Simulation summary

Pb-doped Σ9 (221)[1-10] symmetric tilt grain boundary of fcc Cu, most stable site, one solute atom per 0.77 nm² by r²SCAN -> distance from the Pb solute to the nearest Cu atom 2.49 Å, Bader charge on the Pb solute atom 0.22 e, atomic volume of the Pb solute (Voronoi) 14.8 Å^3